Within vdW-DF, Hf2Zr2TaNbN6 [Amm2] (remark: doubtful: it includes the strain energy of another functional's geometry) is found to have an alloy formation enthalpy from the I4mm parent compounds HfZrNbN3 and HfZrTaN3 of -1.402 meV/atom.